Within B3LYP-D4/C-PCM with no outer waters, [MoO(C2O4)(OH)(H2O)2] in water (distorted octahedral, doublet, ligand bound by 2 carboxyl O; ligand, in any protonation state: oxalate) is found to have a highest harmonic wavenumber of 3830 cm-1.